Simulation summary

| Compound | Space group | System | Theory | Result |
|---|---|---|---|---|
| As2Ba2Zn | Ibam | temperature: 300 | Boltzmann equation in PET-MAD, on a structure that the potential relaxed and DFT didn't | ratio of coherences' conductivity κC to total lattice thermal conductivity at 300 K (Boltzmann equation, machine-learned force field) 11 %; relative weight of the four-phonon channel in the scattering of phonons that carry heat, from MLIP-based Boltzmann transport at 300 K 6 %; Λ at κ_cum/κL = 0.5 (MLP-based phonon BTE, 300 K) 11.4 nm |
| LiN2Re | P63/mmc | temperature: 300 | Boltzmann equation in PET-MAD, on a structure that the potential relaxed and DFT didn't | ratio of coherences' conductivity κC to total lattice thermal conductivity at 300 K (Boltzmann equation, machine-learned force field) 0.0 %; relative weight of the four-phonon channel in the scattering of phonons that carry heat, from MLIP-based Boltzmann transport at 300 K 9 %; Λ at κ_cum/κL = 0.5 (MLP-based phonon BTE, 300 K) 64.9 nm |
| ZnCl2 | I-42d | temperature: 300 | Boltzmann equation in PET-MAD, on a structure that the potential relaxed and DFT didn't | ratio of coherences' conductivity κC to total lattice thermal conductivity at 300 K (Boltzmann equation, machine-learned force field) 14 %; relative weight of the four-phonon channel in the scattering of phonons that carry heat, from MLIP-based Boltzmann transport at 300 K 27 %; Λ at κ_cum/κL = 0.5 (MLP-based phonon BTE, 300 K) 6.4 nm |
| BeCu2S4Ti | P-42m | temperature: 300 | Boltzmann equation in PET-MAD, on a structure that the potential relaxed and DFT didn't | ratio of coherences' conductivity κC to total lattice thermal conductivity at 300 K (Boltzmann equation, machine-learned force field) 3 %; relative weight of the four-phonon channel in the scattering of phonons that carry heat, from MLIP-based Boltzmann transport at 300 K 7 %; Λ at κ_cum/κL = 0.5 (MLP-based phonon BTE, 300 K) 57.7 nm |
| SmAsO4 | P6222 | temperature: 300 | Boltzmann equation in PET-OMat, on a structure that the potential relaxed and DFT didn't | ratio of coherences' conductivity κC to total lattice thermal conductivity at 300 K (Boltzmann equation, machine-learned force field) 24 %; relative weight of the four-phonon channel in the scattering of phonons that carry heat, from MLIP-based Boltzmann transport at 300 K 10 %; Λ at κ_cum/κL = 0.5 (MLP-based phonon BTE, 300 K) 8.7 nm |
| MoO4Ra | I41/a | temperature: 300 | Boltzmann equation in PET-MAD, on a structure that the potential relaxed and DFT didn't | ratio of coherences' conductivity κC to total lattice thermal conductivity at 300 K (Boltzmann equation, machine-learned force field) 19 %; relative weight of the four-phonon channel in the scattering of phonons that carry heat, from MLIP-based Boltzmann transport at 300 K 22 %; Λ at κ_cum/κL = 0.5 (MLP-based phonon BTE, 300 K) 7.6 nm |
| IrRhSSe2 | P21/m | temperature: 300 | Boltzmann equation in PET-MAD, on a structure that the potential relaxed and DFT didn't | ratio of coherences' conductivity κC to total lattice thermal conductivity at 300 K (Boltzmann equation, machine-learned force field) 3 %; relative weight of the four-phonon channel in the scattering of phonons that carry heat, from MLIP-based Boltzmann transport at 300 K 3 %; Λ at κ_cum/κL = 0.5 (MLP-based phonon BTE, 300 K) 24.3 nm |
| CsZnSb2 | P21/c | temperature: 300 | Boltzmann equation in PET-MAD, on a structure that the potential relaxed and DFT didn't | ratio of coherences' conductivity κC to total lattice thermal conductivity at 300 K (Boltzmann equation, machine-learned force field) 23 %; relative weight of the four-phonon channel in the scattering of phonons that carry heat, from MLIP-based Boltzmann transport at 300 K 22 %; Λ at κ_cum/κL = 0.5 (MLP-based phonon BTE, 300 K) 8.0 nm |
| scheelite-type lead tungstate | I41/a | temperature: 300 | Boltzmann equation in PET-MAD, on a structure that the potential relaxed and DFT didn't | ratio of coherences' conductivity κC to total lattice thermal conductivity at 300 K (Boltzmann equation, machine-learned force field) 26 %; relative weight of the four-phonon channel in the scattering of phonons that carry heat, from MLIP-based Boltzmann transport at 300 K 18 %; Λ at κ_cum/κL = 0.5 (MLP-based phonon BTE, 300 K) 3.4 nm |
| CsKSn2 | C2/c | temperature: 300 | Boltzmann equation in PET-MAD, on a structure that the potential relaxed and DFT didn't | ratio of coherences' conductivity κC to total lattice thermal conductivity at 300 K (Boltzmann equation, machine-learned force field) 34 %; relative weight of the four-phonon channel in the scattering of phonons that carry heat, from MLIP-based Boltzmann transport at 300 K 15 %; Λ at κ_cum/κL = 0.5 (MLP-based phonon BTE, 300 K) 6.6 nm |
| AsCuSe | Pnma | temperature: 300 | Boltzmann equation in PET-MAD, on a structure that the potential relaxed and DFT didn't | ratio of coherences' conductivity κC to total lattice thermal conductivity at 300 K (Boltzmann equation, machine-learned force field) 3 %; relative weight of the four-phonon channel in the scattering of phonons that carry heat, from MLIP-based Boltzmann transport at 300 K 13 %; Λ at κ_cum/κL = 0.5 (MLP-based phonon BTE, 300 K) 48.0 nm |
| AgGaSe4Sn | I-4 | temperature: 300 | Boltzmann equation in PET-MAD, on a structure that the potential relaxed and DFT didn't | ratio of coherences' conductivity κC to total lattice thermal conductivity at 300 K (Boltzmann equation, machine-learned force field) 2 %; relative weight of the four-phonon channel in the scattering of phonons that carry heat, from MLIP-based Boltzmann transport at 300 K 23 %; Λ at κ_cum/κL = 0.5 (MLP-based phonon BTE, 300 K) 96.8 nm |
| Cs3O8Ta | I-42m | temperature: 300 | Boltzmann equation in PET-MAD, on a structure that the potential relaxed and DFT didn't | ratio of coherences' conductivity κC to total lattice thermal conductivity at 300 K (Boltzmann equation, machine-learned force field) 21 %; relative weight of the four-phonon channel in the scattering of phonons that carry heat, from MLIP-based Boltzmann transport at 300 K 14 %; Λ at κ_cum/κL = 0.5 (MLP-based phonon BTE, 300 K) 7.6 nm |
| KNiIO6 | P312 | temperature: 300 | Boltzmann equation in PET-MAD, on a structure that the potential relaxed and DFT didn't | ratio of coherences' conductivity κC to total lattice thermal conductivity at 300 K (Boltzmann equation, machine-learned force field) 2 %; relative weight of the four-phonon channel in the scattering of phonons that carry heat, from MLIP-based Boltzmann transport at 300 K 7 %; Λ at κ_cum/κL = 0.5 (MLP-based phonon BTE, 300 K) 26.0 nm |
| aluminum orthoborate | R-3c | temperature: 300 | Boltzmann equation in PET-MAD, on a structure that the potential relaxed and DFT didn't | ratio of coherences' conductivity κC to total lattice thermal conductivity at 300 K (Boltzmann equation, machine-learned force field) 1 %; relative weight of the four-phonon channel in the scattering of phonons that carry heat, from MLIP-based Boltzmann transport at 300 K 4 %; Λ at κ_cum/κL = 0.5 (MLP-based phonon BTE, 300 K) 36.7 nm; BTE-calculated a-axis lattice thermal conductivity κL at T = 300 K using a machine learning potential (MLP) 41.02 W/(m K); b-axis lattice thermal conductivity at 300 K (machine-learned interatomic potential, phonon BTE) 41.02 W/(m K); κph ∥ c (300 K, BTE, ML potential) 39.73 W/(m K) |
| Ba2Pb | Pnma | temperature: 300 | Boltzmann equation in PET-MAD, on a structure that the potential relaxed and DFT didn't | ratio of coherences' conductivity κC to total lattice thermal conductivity at 300 K (Boltzmann equation, machine-learned force field) 11 %; relative weight of the four-phonon channel in the scattering of phonons that carry heat, from MLIP-based Boltzmann transport at 300 K 12 %; Λ at κ_cum/κL = 0.5 (MLP-based phonon BTE, 300 K) 15.5 nm |
| Zr2Ru3Sb2 | R3m | temperature: 300 | Boltzmann equation in PET-OMAD, on a structure that the potential relaxed and DFT didn't | ratio of coherences' conductivity κC to total lattice thermal conductivity at 300 K (Boltzmann equation, machine-learned force field) 1 %; relative weight of the four-phonon channel in the scattering of phonons that carry heat, from MLIP-based Boltzmann transport at 300 K 5 %; Λ at κ_cum/κL = 0.5 (MLP-based phonon BTE, 300 K) 31.1 nm |
| CuLuO2 | R-3m | temperature: 300 | Boltzmann equation in PET-MAD, on a structure that the potential relaxed and DFT didn't | ratio of coherences' conductivity κC to total lattice thermal conductivity at 300 K (Boltzmann equation, machine-learned force field) 1 %; relative weight of the four-phonon channel in the scattering of phonons that carry heat, from MLIP-based Boltzmann transport at 300 K 11 %; Λ at κ_cum/κL = 0.5 (MLP-based phonon BTE, 300 K) 89.7 nm |
| N2PRb | Cmce | temperature: 300 | Boltzmann equation in PET-MAD, on a structure that the potential relaxed and DFT didn't | ratio of coherences' conductivity κC to total lattice thermal conductivity at 300 K (Boltzmann equation, machine-learned force field) 4 %; relative weight of the four-phonon channel in the scattering of phonons that carry heat, from MLIP-based Boltzmann transport at 300 K 6 %; Λ at κ_cum/κL = 0.5 (MLP-based phonon BTE, 300 K) 7.0 nm |
| Cu2HgS8Sn3 | R-3m | temperature: 300 | Boltzmann equation in PET-MAD, on a structure that the potential relaxed and DFT didn't | ratio of coherences' conductivity κC to total lattice thermal conductivity at 300 K (Boltzmann equation, machine-learned force field) 13 %; relative weight of the four-phonon channel in the scattering of phonons that carry heat, from MLIP-based Boltzmann transport at 300 K 12 %; Λ at κ_cum/κL = 0.5 (MLP-based phonon BTE, 300 K) 9.8 nm |
| zinc tin nitride | I-42d | temperature: 300 | Boltzmann equation in PET-MAD, on a structure that the potential relaxed and DFT didn't | ratio of coherences' conductivity κC to total lattice thermal conductivity at 300 K (Boltzmann equation, machine-learned force field) 1 %; relative weight of the four-phonon channel in the scattering of phonons that carry heat, from MLIP-based Boltzmann transport at 300 K 5 %; Λ at κ_cum/κL = 0.5 (MLP-based phonon BTE, 300 K) 181.3 nm |
| CdMgO4Pt | Imma | temperature: 300 | Boltzmann equation in PET-MAD, on a structure that the potential relaxed and DFT didn't | ratio of coherences' conductivity κC to total lattice thermal conductivity at 300 K (Boltzmann equation, machine-learned force field) 2 %; relative weight of the four-phonon channel in the scattering of phonons that carry heat, from MLIP-based Boltzmann transport at 300 K 5 %; Λ at κ_cum/κL = 0.5 (MLP-based phonon BTE, 300 K) 72.1 nm |
| K2Na3O4Tl | Pmc21 | temperature: 300 | Boltzmann equation in PET-MAD, on a structure that the potential relaxed and DFT didn't | ratio of coherences' conductivity κC to total lattice thermal conductivity at 300 K (Boltzmann equation, machine-learned force field) 40 %; relative weight of the four-phonon channel in the scattering of phonons that carry heat, from MLIP-based Boltzmann transport at 300 K 13 %; Λ at κ_cum/κL = 0.5 (MLP-based phonon BTE, 300 K) 11.3 nm |
| yttrium phosphate | Cmcm | temperature: 300 | Boltzmann equation in PET-MAD, on a structure that the potential relaxed and DFT didn't | ratio of coherences' conductivity κC to total lattice thermal conductivity at 300 K (Boltzmann equation, machine-learned force field) 2 %; relative weight of the four-phonon channel in the scattering of phonons that carry heat, from MLIP-based Boltzmann transport at 300 K 8 %; Λ at κ_cum/κL = 0.5 (MLP-based phonon BTE, 300 K) 20.4 nm |